{"formula": "Hg1 Mn1 S1 Se1", "sg": "P3m1", "xc": "SevenNet-0 (machine-learned potential)", "V/N [Å3/atom]": 26.7}